Formula, Space group, System, Functional, Remark, Result
MgB4, Pnma, "Mg-site Pd, 1 out of 8", HSE06, doubtful, energy of substitution 2.03 eV
La3CoAl3Si2, P-62m, -, r2SCAN, -, heat of formation -0.58 eV/atom
SnSSe, R3m, "neutral H interstitial, supercell size: 24 atoms, reference: pure elements", SevenNet-0 (machine-learned potential), -, E_form -0.15 eV
La10ZnAgPb6, P-31m, -, r2SCAN, -, mass density 7.949 g/cm3; mean nearest-neighbor separation 3.284 angstrom; cell length a 9.833 angstrom; c-axis lattice parameter 6.999 angstrom; average nearest-neighbor distance around Zn (CN = 8) 3.238 angstrom; average nearest-neighbor distance around Ag (CN = 8) 3.257 angstrom
CuCoS2, R-3m, -, r²SCAN+rVV10, -, m_e* 0.48 m_0
V2CuGa(0 1 0) slab, P21/m, t_film = 6.2 Å, HISS, -, work function 3.87 eV
V3Ru2Fe2, -, "(0001)-oriented slab, ~12 Å thick, indexed on the ordered crystal's axes, outermost Fe replaced by Cu", r2SCAN, "doubtful: the cells may be in different spin or electronic states, so their differences needn't come from the stated change", average DOS within approximately ±0.2 eV of the Fermi level 0.737 states/eV per atom; DOS spin polarization near E_F -23.49 %
Ti5IrGa2(1 0 0) slab, I4/mmm, t_film = 9.0 Å, PBEsol, -, work function 4.61 eV
RbMgCrBr6(11-20) slab, P312, t_film = 13.3 Å, r²SCAN+rVV10, -, E_vac − E_CBM 5.36 eV
TiMn2O6(10-10) slab, P-31m, t_film = 16.5 Å, PBEsol, not the ground state, maximum local spin moment 2.441 Bohr magnetons
ramsdellite TiO2, -, "Ti-site Lu, 1 out of 8", PBEsol+SOC, -, net spin magnetisation per cell 0.998 Bohr magnetons; maximum local spin moment 0.562 Bohr magnetons; largest single-atom μ_orb (magnitude) 0.005 Bohr magnetons
Hf3Te, P1, "neutral Hf monovacancy (next to 10 Hf and 3 Te), cell size N_atoms = 32", PBEsol, -, average DOS within approximately ±0.4 eV of the Fermi level 0.737 states/eV per atom
Ir4CuAl5(1 0 1) slab, P4/mmm, t_film = 8.8 Å, HLE17, -, work function 4.77 eV
TiCr2, Fd-3m, "Ti-site La, 1 out of 8", r2SCAN, -, cell length a 6.897 angstrom; avg. dopant–NN distance (16 neighbors) 2.960 angstrom; relative change in mean atomic volume 3.284 %
Sr4PbO5, I4, "Pb-site Bi, 1 out of 4", PBEsol, -, theoretical maximum gap around the Fermi energy 1.964 eV; theoretical highest occupied to lowest unoccupied eigenvalue gap 0.000 eV
Cu2GeS3, Cmc21, "Ge-site Si, 1 out of 6", LDA, doubtful: it includes the strain energy of another functional's geometry, energy of substitution -0.82 eV